DFT results

According to HSE06-D3(BJ)//r²SCAN+rVV10, the etch step (*Si)GeF3 + HF(g) + H2O(g) → *SiH + GeF4(g) + H2O(g) (HF breaking the last Ge-Si back bond, with H2O as the proton's relay) on (111) surface of silicon with one H atop every top-layer Si atom (periodic surface cell, 1.15 nm² in area) (remark: r2SCAN+rVV10 missed its lab check on barriers) has an intrinsic barrier from the adsorbed state of 2.13 eV, an energy of the transition state relative to the isolated reactants of 1.26 eV and an energy barrier of the back reaction from the adsorbed products of 1.41 eV. At the optB88-vdW//r²SCAN+rVV10 level, the reaction O-H* + SiMe3(OMe) → O-SiMe3* + MeOH (SiMe3(OMe) = methoxytrimethylsilane) on methylated a-SiO2 representing SiOCH, with surface densities of 2.8 nm⁻² for Si-CH3 and 1.4 nm⁻² for OH (1.45 nm² of surface per supercell) (remark: r2SCAN+rVV10 missed its lab check on barriers; one patch of a glass that a learned potential made; the slab may have a lower form) shows a transition-state energy relative to the adsorbed state of 1.41 eV and an apparent barrier (transition state vs. separated reactants) of 0.33 eV. At the r²SCAN+rVV10 level, the reaction MeSH → SMe* + H* (by S-H scission; MeSH = methanethiol) on amorphous HfO2 film surface with an areal OH density of 6.7/nm² (1.19 nm² of surface per supercell) (remark: this method missed its lab check on barriers; one patch of a glass that a learned potential made; other bonds change too) shows a transition-state energy relative to the adsorbed state of 0.36 eV and an apparent barrier (transition state vs. separated reactants) of -0.50 eV. According to r²SCAN+rVV10, the reaction C5HF6O2* + H* → Hhfac at a full inhibitor layer of hexafluoroacetylacetone (enol) (bound by Hhfac + OH* → C5HO2F6* + H2O; 2.7 per nm²) on amorphous Al2O3 film surface with an areal OH density of 7.2/nm² (1.11 nm² of surface per supercell) (remark: this method missed its lab check on layers' densities and losses; one patch of a glass that a learned potential made; the slab has a lower form) has a reaction barrier of 1.18 eV, a ΔE_r (products adsorbed on the surface) of 1.09 eV, a reaction energy after desorption of the gaseous product of 2.05 eV and an energy of desorption of the volatile product of 0.96 eV. At the r²SCAN+rVV10 level, the reaction N-SiH2Cl* + NH2 → N-SiHCl* + NH3 (hydrogen abstraction by a radical; following N-H* + SiH2Cl2 → N-SiH2Cl* + HCl; the grafted Si is bonded to one NH of the surface) on β-Si3N4(0001) with 6.0 NH2 and 6.0 NH per nm² (1.50 nm² cell) (remark: not checked against measurements) shows a barrier height ΔE‡ referenced to the adsorbed reactant state of 0.09 eV, a ΔE‡ relative to separated reactants of -0.15 eV, a back-reaction barrier from the surface-bound products of 0.89 eV and a largest energy rise from any state to any later state along the reaction coordinate, including product desorption of 0.23 eV. At the HSE06-D3(BJ)//r²SCAN+rVV10 level, the reaction N2(g) → N2* (addition to dangling bonds; one N atom bonds to each site) at two neighbouring atoms of a step's edge (bare Si and bare Si) on otherwise H-passivated 4H-SiC(000-1) surface with bilayer-high steps (slab model with a 2.62 nm² lateral cell) (remark: r2SCAN+rVV10 missed its lab check on barriers; a spin crossing wasn't calculated; its electronic state is in doubt) shows a forward reaction barrier from the adsorbed state of 0.23 eV, a ΔE‡_rev of 0.70 eV and a max(E_j − E_i) over all states i and later states j of the reaction path of 0.23 eV. At the optB88-vdW//r²SCAN+rVV10 level, the reaction Ru(tmm)(CO)3 → Ru(tmm)(CO)2* + CO* (Ru(tmm)(CO)3 = tricarbonyl(trimethylenemethane)ruthenium) on clean TiN(100) (1.16 nm² of surface per supercell) (remark: r2SCAN+rVV10 missed its lab check on barriers) shows a transition-state energy relative to the adsorbed state of 0.69 eV and an apparent barrier (transition state vs. separated reactants) of -0.57 eV. According to r²SCAN+rVV10, the reaction PH3 → PH2* + H* on Ge(100)-(2×1), with one H on each dimer atom (1.28 nm² cell) (remark: this method missed its lab check on barriers) has a transition-state energy relative to the adsorbed state of 1.35 eV and an apparent barrier (transition state vs. separated reactants) of 1.12 eV. At the HSE06-D3(BJ)//r²SCAN+rVV10 level, the reaction Si2H6(g) → Si2H5* + H* (dissociative adsorption; Si2H5 goes to the P atom and H to the Si atom) at the two atoms of one dimer (bare Si and bare P) on clean Si(001)-2×1 (2.36 nm² cell) (remark: r2SCAN+rVV10 missed its lab check on barriers; its electronic state is in doubt) shows a forward reaction barrier from the adsorbed state of 0.60 eV, an apparent activation energy (TS relative to the separated reactants) of -0.14 eV, a ΔE‡_rev of 1.67 eV and a max(E_j − E_i) over all states i and later states j of the reaction path of 0.60 eV. At the rev-vdW-DF2//r²SCAN+rVV10 level, the etch step *PtF4 + *F → PtF5(g) (the Pt is an adatom, and takes F from the terrace) on Pt(111) with 0.9×10¹⁴ F/cm² on its terrace (periodic surface cell, 1.07 nm² in area) (remark: not checked against measurements; its electronic state is in doubt) shows an activation energy referenced to the starting configuration of the path of 0.88 eV and an energy barrier of the back reaction from the adsorbed products of 0.53 eV. According to rev-vdW-DF2 on r²SCAN+rVV10 geometries, the reaction Al-O + H2O → Al-OH + H-O of one molecule with one Al-O bond in amorphous HfAl2O5 (at one 1.77 Å bond picked as typical, with the attacked Al bonded to 4 O, and the leaving O to 2 Al and 1 Hf at angles of 113° and 142° to the bond) (remark: barely checked against measurements; a learned potential made the glass; other bonds change too; probably about 0.2 eV too low, to judge by coupled cluster on molecules; the search is unsure in glasses with a metal; includes the molecule's move from another atom, where it may react more easily; the attacked bond doesn't fully break; a higher saddle may lie on the way) has a barrier to reaction from the molecule's energetically most favourable state beside the bond of 0.83 eV. At the r²SCAN+rVV10 level, the reaction C4H10O3P* + H2 → BuPO3H2 + H* at a full inhibitor layer of butylphosphonic acid (bound by BuPO3H2 → PC4H10O3* + ½ H2; 5.4 per nm²) on bare W(110) (1.48 nm² cell) (remark: this method missed its lab check on layers' densities and losses) shows a transition-state energy relative to the adsorbed state of 1.49 eV, an apparent barrier (transition state vs. separated reactants) of 1.39 eV, a reaction energy from the separated reactants to the adsorbed products of 0.96 eV, an overall reaction energy, separated reactants to separated products of 2.84 eV, an overall energy change from isolated reactants to isolated products (with annealing of the surface) of 2.61 eV and an energy of desorption of the volatile product of 1.88 eV. At the r²SCAN+rVV10 level, the etch step *ReCl2 + *Cl → ReCl3(g) (the Re is an adatom, and takes Cl from the terrace) on Re(0001) with 1.0×10¹⁴ Cl/cm² on its terrace (periodic surface cell, 1.05 nm² in area) (remark: not checked against measurements; a higher saddle may lie on the way) shows an energy barrier of 1.15 eV and an energy barrier of the back reaction from the adsorbed products of 0.10 eV. According to rev-vdW-DF2//r²SCAN+rVV10, the etch step *RuCl2 + *Cl → RuCl3(g) (the Ru is an adatom, and takes Cl from the terrace) on Ru(0001) with 4.0×10¹⁴ Cl/cm² on its terrace (periodic surface cell, 1.01 nm² in area) (remark: not checked against measurements; a structure isn't fully relaxed; its electronic state is in doubt; other bonds change too) has an energy barrier of 0.82 eV and an energy barrier of the back reaction from the adsorbed products of 0.42 eV. At the rev-vdW-DF2//r²SCAN+rVV10 level, the etch step ClF3(g) → ClF2 (near the surface, with no covalent bond to it) + F (on 1 S), where the ClF2 is held as an anion (ClF3 breaking its Cl-F bond) on monolayer MoS2 (periodic surface cell, 1.40 nm² in area) (remark: not checked against measurements) shows an intrinsic barrier from the adsorbed state of 0.19 eV, an energy of the transition state relative to the isolated reactants of -0.19 eV, an activation barrier in the reverse direction of 0.25 eV and a largest cumulative energy rise between any state and a later one on the reaction pathway of 0.19 eV. At the RPBE//r²SCAN+rVV10 level, the reaction Ge2H6(g) → Ge2H5* + H* (dissociative adsorption; Ge2H5 goes to the Ge atom and H to the Si atom) at the two atoms of one dimer (bare Si and bare Ge) on 2×1-reconstructed Si(001), otherwise H-terminated (slab model with a 2.36 nm² lateral cell) (remark: r2SCAN+rVV10 missed its lab check on barriers) shows a forward reaction barrier from the adsorbed state of 0.30 eV, an apparent activation energy (TS relative to the separated reactants) of 0.37 eV, a ΔE‡_rev of 1.82 eV and a max(E_j − E_i) over all states i and later states j of the reaction path of 0.37 eV.